Calculated properties

F/a-HfO2 at 6.7 F atoms nm⁻², surface Hf atom (bonded to 5 O and F; 4.0 Å below the adsorbate-free surface's top heavy atom) beside reacted SiCl4 (split into Cl3Si (on O) and Cl (on Hf)), adsorbed at an areal density of 0.84/nm² by PBEsol ΔSCF on r2SCAN+rVV10 geometries (remark: its lab check passed, but had no case like this; one small patch, and a learned potential made the glass; the surface is metastable, as it has a lower form; other products may be lower; less sure for a transition metal in a compound) -> Hf 4f7/2 relative binding energy (substrate line set to zero) 0.60 eV